Computed values

A surface Ru atom (bonded to 3 H and 9 Ru, and to Br of the adsorbate; 0.1 Å above the adsorbate-free surface's top heavy atom) beside reacted Br2 (split into 2 × Br (on Ru)) on H/Ru(0001) (1 ML, fcc hollow) (adsorbate coverage of 0.99 per nm²) was studied in r2SCAN+rVV10 (remark: other products may be lower), where its shortest Ru-H bond distance equals 1.89 Å, its maximum bond distance r_max(Ru–H) equals 1.90 Å, its shortest Ru-Ru bond distance equals 2.67 Å, its longest Ru-Ru bond distance equals 2.74 Å and its Ru–Br bond length to the adsorbate equals 2.67 Å.